Simulation summary

Calculations on CoPtO₂ delafossite (-1.5% biaxial strain in the (10-10) plane) with HSE yield a density of states within about 0.2 eV of the Fermi level of 0.056 states/eV per atom, an energy relative to the unstrained cell of 8.653 meV/atom and a mean in-plane stress, positive in tension of -9.506 GPa.
Calculations on GaInSSe (R3m) (on the lattice of ScInSSe) with r²SCAN yield a density of states within about 0.2 eV of the Fermi level of 0.067 states/eV per atom.
Calculations on Hf2TiZrN4 (P2/m) with GGA-PBEsol yield a density of states within about 0.2 eV of the Fermi level of 0.356 states/eV per atom, a shear modulus (Hill average) of 170.7 GPa, a Young's modulus (Hill average) of 424.2 GPa, a Poisson's ratio (Hill average) of 0.242, a longitudinal speed of sound in a polycrystal of 6.957 km/s and a transverse speed of sound in a polycrystal of 4.057 km/s.
With r²SCAN, we obtain for tetragonal PtMn₂Cr (P4/mmm) (remark: doubtful: it relaxed to a cell whose proportions differ from the given one's by over 8%) a density of states within about 0.2 eV of the Fermi level of 0.655 states/eV per atom, a mean Fermi velocity of 3.790 10⁵ m/s, a spin polarisation near the Fermi level of 14.36 % and a largest spin moment on one atom of 4.028 μB.
With rev-vdW-DF2, we obtain for LaNiAgGa (R3m) (on the lattice of LaNiCuGa) a density of states within about 0.2 eV of the Fermi level of 0.703 states/eV per atom and a mean Fermi velocity of 3.806 10⁵ m/s.
Calculations on tetragonal Ni₅GeAs (P4/mmm) with HSE yield a density of states within about 0.2 eV of the Fermi level of 0.372 states/eV per atom.
With r2SCAN+rVV10, we obtain for trigonal Mn₃LiS₄F₂ (P3̄m1) (-1% uniaxial strain along [11-20]) a density of states within about 0.2 eV of the Fermi level of 0.261 states/eV per atom, a spin polarisation near the Fermi level of 91.24 %, a largest spin moment on one atom of 4.155 μB, an energy relative to the unstrained cell of 0.409 meV/atom and a uniaxial stress, positive in tension of -0.886 GPa.
With HSE, we obtain for cubic CdPt₄Ba (F4̄3m) a density of states within about 0.2 eV of the Fermi level of 0.472 states/eV per atom.
Calculations on tetragonal Au₃GeBi₂ (I4/mmm) with optB88-vdW yield a density of states within about 0.2 eV of the Fermi level of 0.476 states/eV per atom.
With DFT-LDA, we obtain for trigonal TaNbS₃Te (P3m1) (on the lattice of NbVS3Te) a density of states within about 0.2 eV of the Fermi level of 0.982 states/eV per atom.
Calculations on tetragonal Si₄CGe₃ (P4̄m2) with r²SCAN yield a density of states within about 0.2 eV of the Fermi level of 0.030 states/eV per atom.
Calculations on rock-salt ZrN (Fm3̄m) with HSE yield a density of states within about 0.2 eV of the Fermi level of 0.284 states/eV per atom and a mean Fermi velocity of 11.86 10⁵ m/s.
With HSE, we obtain for orthorhombic WZr₂Ge₂Si₄ (C222) a density of states within about 0.2 eV of the Fermi level of 0.203 states/eV per atom.
Calculations on La2ZnGa3Al4 (P-4m2) with AM05 yield a density of states within about 0.2 eV of the Fermi level of 0.432 states/eV per atom.
Calculations on tetragonal CuTaGe (P4/nmm) with OFR2 yield a density of states within about 0.2 eV of the Fermi level of 0.203 states/eV per atom.
Calculations on Hg2MgSe2Te (Immm) with r2SCAN+rVV10 yield a density of states within about 0.2 eV of the Fermi level of 0.334 states/eV per atom.